First-principles data

- Li2TaNbO6 [Amm2], +1% biaxial strain in the (001) plane, other dimensions held: PBEsol E_strain 1.751 meV atom⁻¹, mean in-plane stress σ∥ (positive = tensile) 1.973 GPa
- Si2S3O [C2], +2% biaxial strain in the (010) plane: PET-OMAD-S (machine-learned potential) E_strain 3.953 meV atom⁻¹, mean in-plane stress σ∥ (positive = tensile) 1.527 GPa
- HfSSe [P3m1, no. 156], under biaxial strain of -1.5% in the (0001) plane: r2SCAN+D3(BJ) E_strain 5.877 meV atom⁻¹, mean in-plane stress σ∥ (positive = tensile) -2.623 GPa
- CaMg3Se4 [Cm, no. 8], under uniaxial strain of -3.6% in the [010] direction, other dimensions fixed: PBEsol E_strain 7.009 meV atom⁻¹, axial stress under uniaxial loading (tensile positive) -2.270 GPa
- ordered Cd0.5Mg0.5S [Pmn21, no. 31], under uniaxial strain of +2.4% in the [001] direction, other dimensions fixed: PBEsol E_strain 3.009 meV atom⁻¹, axial stress under uniaxial loading (tensile positive) 1.694 GPa
- ilmenite-type cadmium metastannate, under biaxial strain of -1.2% in the (10-10) plane: LDA E_strain 2.543 meV atom⁻¹, mean in-plane stress σ∥ (positive = tensile) -2.708 GPa
- CdAs2 [I4122], -1% biaxial strain in the (001) plane: LDA E_strain 0.975 meV atom⁻¹, mean in-plane stress σ∥ (positive = tensile) -0.652 GPa
- InAl2N3 [P3m1], +2.25% biaxial strain in the (10-10) plane: PBEsol E_strain 12.59 meV atom⁻¹, mean in-plane stress σ∥ (positive = tensile) 7.291 GPa
- HP-bismuth trioxide, under biaxial strain of +1.6% in the (0001) plane: PET-OMat-S (machine-learned potential) E_strain 2.055 meV atom⁻¹, mean in-plane stress σ∥ (positive = tensile) 1.161 GPa
- zinc-blende magnesium selenide [F-43m, no. 216], +1.6% (001) biaxial strain, out-of-plane dimension fixed: r²SCAN E_strain 4.283 meV atom⁻¹, mean in-plane stress σ∥ (positive = tensile) 1.620 GPa
- GaIn3S3Se [Pm, no. 6], under biaxial strain of -3% in the (001) plane: PBEsol (remark: doubtful: it relaxed to a cell whose proportions differ from the given one's by over 8%) E_strain 8.702 meV atom⁻¹, mean in-plane stress σ∥ (positive = tensile) -2.135 GPa
- As2BiCd2SbSn2 [C2, no. 5], uniaxial [100] strain of +1.2%: HSE06 E_strain 0.743 meV atom⁻¹, axial stress under uniaxial loading (tensile positive) 0.600 GPa
- ordered Sn0.5Ge0.5Se2 [C2/m, no. 12], under biaxial strain of +1.5% in the (100) plane: r2SCAN+D3(BJ) E_strain 4.738 meV atom⁻¹, mean in-plane stress σ∥ (positive = tensile) 2.005 GPa
- Cs2F5Zn [P4/mmm, no. 123], under biaxial strain of -2% in the (001) plane: HSE06 E_strain 1.571 meV atom⁻¹, mean in-plane stress σ∥ (positive = tensile) -0.661 GPa
- AlIn3NP3 [Cm], +2.4% shear strain between [100] and [010]: GFN1-xTB (tight binding) E_strain 0.911 meV atom⁻¹, shear stress 0.543 GPa
- GaIn4P2As3 [Imm2], +1% biaxial strain in the (001) plane: PBEsol E_strain 1.343 meV atom⁻¹, mean in-plane stress σ∥ (positive = tensile) 0.822 GPa